formula	space group	method	average second-order on-site IFC of Sr atoms [N/m]	average second-order on-site IFC of Mg atoms [N/m]	average second-order on-site IFC of Ni atoms [N/m]	average second-order on-site IFC of O atoms [N/m]
Mg<sub>14</sub>NiO<sub>16</sub>Sr	P4/mmm	r2SCAN+U	337	169	193	183